First-principles data

C on Al's site next to a vacancy of Al in alpha-Al2O3 in R-3c (charge 0, spin 1, about C1 symmetry, nucleus: Al with 6 O at 1.81 to 2.05 Å, 10.75 Å from the atom with the most spin) was studied in HSE (remark: the ground state is unsure), where its quadrupole coupling eQVzz/h of ²⁷Al equals 5.63 MHz, its field-gradient asymmetry η equals 0.06, its net spin on the atom (in its Voronoi cell) equals -0.007 electrons, its net s spin on the atom (in its PAW sphere) equals -0.002 electrons, its net p spin on the atom (in its PAW sphere) equals -0.004 electrons and its net d spin on the atom (in its PAW sphere) equals -0.001 electrons. The Si_Al-Va_N complex in aluminium nitride (charge -3, spin 1/2, about Cs symmetry, nucleus: Al with 3 N at 1.91 to 1.93 Å and 1 Si at 2.35 Å, 2.35 Å from the atom with the most spin) was studied in HSE, where its quadrupole coupling eQVzz/h of ²⁷Al equals -6.23 MHz, its field-gradient asymmetry η equals 0.20, its net spin on the atom (in its Voronoi cell) equals 0.029 electrons, its net s spin on the atom (in its PAW sphere) equals -0.003 electrons, its net p spin on the atom (in its PAW sphere) equals -0.002 electrons and its net d spin on the atom (in its PAW sphere) equals 0.005 electrons.